We ran DFT (PBEsol) on the (001) surface of rock-salt CaTe (Fm-3m) (9.4 Å film) and found that its mean distance to the nearest neighbour is 3.105 Å, its distance between the film's outermost nuclei is 6.430 Å and its shortest distance between two atoms is 3.059 Å.
When the (11-20) surface of MgCd3Se2Te2 (P3m1) (4.5 Å film) is calculated with DFT (PBE), the mean distance to the nearest neighbour is 2.644 Å, the distance between the film's outermost nuclei is 3.037 Å and the shortest distance between two atoms is 2.522 Å.
We ran DFT (PBE) on delafossite InAgO₂(101̄0) (R3̄m) (film thickness 5.8 Å) and found that its mean distance to the nearest neighbour is 2.053 Å, its distance between the film's outermost nuclei is 6.683 Å and its shortest distance between two atoms is 1.975 Å.
We ran DFT (PBEsol) on epsilon-Ti₂N(100) (film thickness 9.8 Å) and found that its mean distance to the nearest neighbour is 2.035 Å, its distance between the film's outermost nuclei is 8.790 Å and its shortest distance between two atoms is 1.966 Å.
When the (010) surface of YNiC2 (Amm2) (4.5 Å film) is calculated with DFT (r2SCAN), the mean distance to the nearest neighbour is 1.756 Å, the distance between the film's outermost nuclei is 3.206 Å and the shortest distance between two atoms is 1.350 Å.
We ran rVV10 on a freestanding sheet of SnGeBi₄Te₈ (P1̄) (2-layer stack) and found that its mean distance to the nearest neighbour is 3.101 Å, its height between the outermost atoms is 25.40 Å and its mean spacing of the layers is 14.08 Å.
We ran DFT (PBEsol) on the (0001) surface of α-quartz SiO2 (P3221) (7.3 Å film) and found that its mean distance to the nearest neighbour is 1.589 Å, its distance between the film's outermost nuclei is 6.441 Å and its shortest distance between two atoms is 1.524 Å.
We ran DFT (LDA) on VTa₂C₃(001) (Immm) (film thickness 9.1 Å) and found that its mean distance to the nearest neighbour is 2.094 Å, its distance between the film's outermost nuclei is 7.553 Å and its shortest distance between two atoms is 2.050 Å.
We ran DFT (PBEsol) on In(110) (Im3̄m) (film thickness 7.9 Å) and found that its mean distance to the nearest neighbour is 3.209 Å, its distance between the film's outermost nuclei is 5.244 Å and its shortest distance between two atoms is 3.209 Å.
When a freestanding sheet of MoWSSe₃ (Cm) (2-layer stack) is calculated with r2SCAN+D3(BJ), the mean distance to the nearest neighbour is 2.465 Å, the height between the outermost atoms is 9.952 Å and the mean spacing of the layers is 6.539 Å.
When the (11-20) surface of TiMoC (P3m1) (7.5 Å film) is calculated with DFT (PBE), the mean distance to the nearest neighbour is 2.057 Å, the distance between the film's outermost nuclei is 5.985 Å and the shortest distance between two atoms is 1.991 Å.
We ran DFT (PBEsol) on NbTaC₂(112̄0) (P6̄m2) (film thickness 7.4 Å) and found that its mean distance to the nearest neighbour is 2.070 Å, its distance between the film's outermost nuclei is 5.949 Å and its shortest distance between two atoms is 2.016 Å.
We ran DFT (PBEsol) on ZnCd₂S₂Se(100) (Imm2) (film thickness 6.1 Å) and found that its mean distance to the nearest neighbour is 2.376 Å, its distance between the film's outermost nuclei is 4.354 Å and its shortest distance between two atoms is 2.241 Å.
When the (100) surface of orthorhombic Cu2GeSe3 (Imm2) (8.0 Å film) is calculated with DFT (PBEsol), the mean distance to the nearest neighbour is 2.350 Å, the distance between the film's outermost nuclei is 6.489 Å and the shortest distance between two atoms is 2.319 Å.
When CdKSb(100) (P4/nmm) (film thickness 4.8 Å) is calculated with DFT (r2SCAN), the mean distance to the nearest neighbour is 3.053 Å, the distance between the film's outermost nuclei is 2.912 Å and the shortest distance between two atoms is 2.837 Å.
When Sn₂Ni₃Sb₂(001) (C2/m) (film thickness 5.1 Å) is calculated with DFT (PBEsol), the mean distance to the nearest neighbour is 2.520 Å, the distance between the film's outermost nuclei is 3.018 Å and the shortest distance between two atoms is 2.495 Å.
We ran DFT (PBEsol) on the (11-20) surface of SnGe4SeTe4 (R3m) (6.3 Å film) and found that its mean distance to the nearest neighbour is 2.660 Å, its distance between the film's outermost nuclei is 4.172 Å and its shortest distance between two atoms is 2.558 Å.
When a freestanding sheet of PtAsBr (P3m1) (4-layer stack) is calculated with PBE+D3(BJ), the mean distance to the nearest neighbour is 2.553 Å, the height between the outermost atoms is 20.73 Å and the mean spacing of the layers is 5.890 Å.
When a freestanding sheet of CdI2-type PtO₂ (2-layer stack) is calculated with PBE+D3(BJ), the mean distance to the nearest neighbour is 2.046 Å, the height between the outermost atoms is 6.122 Å and the mean spacing of the layers is 4.225 Å.
When the (001) surface of RuSbS (P21/c) (5.7 Å film) is calculated with DFT (PBEsol), the mean distance to the nearest neighbour is 2.377 Å, the distance between the film's outermost nuclei is 3.967 Å and the shortest distance between two atoms is 2.275 Å.
When TiZrSr₂O₆ (P4mm) is calculated with DFT (PBE) (remark: doubtful), the mean distance to the nearest neighbour is 2.085 Å and the mean distance from Sr to its 4 nearest neighbours is 2.672 Å.
When Mo₂W(001) (Fmmm) (film thickness 20.0 Å) is calculated with DFT (PBEsol), the mean distance to the nearest neighbour is 2.683 Å, the distance between the film's outermost nuclei is 17.59 Å and the shortest distance between two atoms is 2.644 Å.
We ran DFT (PBE) on the (11-20) surface of Sn2GePb (P3m1) (9.2 Å film) and found that its mean distance to the nearest neighbour is 2.763 Å, its distance between the film's outermost nuclei is 7.032 Å and its shortest distance between two atoms is 2.641 Å.
We ran DFT (PBE) on hexagonal La₂O₃(0001) (P3̄m1) (film thickness 6.2 Å) and found that its mean distance to the nearest neighbour is 2.434 Å, its distance between the film's outermost nuclei is 4.288 Å and its shortest distance between two atoms is 2.358 Å.
When SnGeSiN₄(010) (P2₁/m) (film thickness 7.8 Å) is calculated with DFT (PBEsol), the mean distance to the nearest neighbour is 1.778 Å, the distance between the film's outermost nuclei is 6.809 Å and the shortest distance between two atoms is 1.628 Å.
We ran DFT (PBE) on δ′-Al₃Li(111) (film thickness 11.6 Å) and found that its mean distance to the nearest neighbour is 2.829 Å, its distance between the film's outermost nuclei is 9.793 Å and its shortest distance between two atoms is 2.813 Å.
We ran DFT (PBEsol) on a thin (001)-oriented layer of ZrO₂ (thickness ~8 Å, S replacing the outermost O atoms) and found that its mean distance to the nearest neighbour is 2.134 Å, its height between the outermost atoms is 8.210 Å and its distance from a replaced site to the nearest atom of the rest of the film is 2.426 Å.
We ran DFT (PBE) on the (001) surface of Te (Pm-3m) (9.6 Å film) and found that its mean distance to the nearest neighbour is 3.048 Å, its distance between the film's outermost nuclei is 6.095 Å and its shortest distance between two atoms is 3.048 Å.
When MgSiO₃(001) (C2/m) (film thickness 16.5 Å) is calculated with DFT (PBEsol), the mean distance to the nearest neighbour is 1.700 Å, the distance between the film's outermost nuclei is 15.45 Å and the shortest distance between two atoms is 1.589 Å.
When MoW₂Si₆(001) (C222) (film thickness 19.8 Å) is calculated with DFT (PBEsol), the mean distance to the nearest neighbour is 2.514 Å, the distance between the film's outermost nuclei is 17.68 Å and the shortest distance between two atoms is 2.427 Å.
When the (110) surface of zinc-blende CdS (F-43m) (8.4 Å film) is calculated with DFT (PBE), the mean distance to the nearest neighbour is 2.508 Å, the distance between the film's outermost nuclei is 6.634 Å and the shortest distance between two atoms is 2.491 Å.
When PbCoIrCr(110) (F4̄3m) (film thickness 6.7 Å) is calculated with DFT (PBE) (remark: doubtful), the mean distance to the nearest neighbour is 2.532 Å, the distance between the film's outermost nuclei is 5.603 Å and the shortest distance between two atoms is 2.341 Å.